The (101) surface of MgMo4Ir5 (P4/mmm) (11.0 Å film) was studied in r2SCAN+rVV10, where its D(E) averaged from about 0.2 eV below to about 0.2 eV above E$_{F}$ equals 0.745 states/eV per atom.
Within r²SCAN, S$_\text{Se}$ in ordered InTe$_{0.5}$Se$_{0.5}$ (R-3m) (1 in every 7 substituted) is found to have a substitutional energy of 0.1 eV.
Within GGA-PBEsol, a (10-11)-oriented surface of uranium bismuth oxide (UBi$_{2}$O$_{6}$) (P-3m1) (9.5 Å thick layer) is found to have an electron affinity of 4.6 eV.
A two-dimensional (2D) nanosheet of CuAsO$_{2}$ (P-1) (thickness of 2 layers) was studied in rVV10, where its electron affinity equals 3.2 eV.
Within HSE, Sr2MgIn2 (P4/mbm) (remark: doubtful: it includes the strain energy of another functional's geometry) is found to have a formation energy per atom of -0.3 eV per atom.
Within r²SCAN, a (1 1 0)-oriented surface of Ru-Rh-Al compound Ru$_{4}$RhAl$_{5}$ (P4/mmm) (8.4 Å thick layer) is found to have a surface energy per unit area of 2.4 J m-2.
Within PBE0-1/3, Sb$_\text{Nb}$ in tetragonal KNbO$_{3}$ (25% Sb doping) is found to have a theoretical largest energy gap near the Fermi level of 5.243 eV and a theoretical energy separation between the highest filled and lowest empty states of 5.243 eV.
Neutral v$_\text{Ga}$ in Mn-Rh-Ga compound MnRh$_{3}$Ga$_{2}$ (P-3m1) (36-atom supercell, referenced to the pure elements) was studied in HSE (remark: doubtful: it includes the strain energy of another functional's geometry), where its formation energy equals 3.9 eV.
O$_\text{N}$ (next to 2 Ga and 2 In) in ordered In$_{0.2}$Ga$_{0.8}$N (Imm2) (1 in every 15 substituted) was studied in r²SCAN, where its substitutional energy equals -1.5 eV.
A (1 0 0)-oriented surface of Ba-Al-Sn compound BaAl$_{2}$Sn$_{2}$ (P4/nmm) (7.6 Å thick layer) was studied in r²SCAN, where its average distance from each atom to its closest neighbor equals 2.951 angstrom, its separation of the film's two opposite outermost atomic planes equals 5.195 angstrom and its minimum nearest-neighbour distance equals 2.743 angstrom.
ordered YTe$_{0.25}$S$_{0.75}$ (Cmmm) was studied in r²SCAN, where its a equals 8.158 angstrom, its length of lattice vector b equals 11.41 angstrom, its c-axis lattice parameter equals 3.992 angstrom, its ρ equals 5.177 g/cm3, its average distance from each atom to its closest neighbor equals 2.757 angstrom and its average nearest-neighbor distance around Te (CN = 6) equals 3.056 angstrom.
As$_\text{O}$ in strontium cobalt niobium oxide (Sr$_{2}$CoNbO$_{6}$) (Fm-3m) (1 in every 24 substituted) was studied in GGA-PBEsol (remark: doubtful), where its substitutional energy equals 8.0 eV.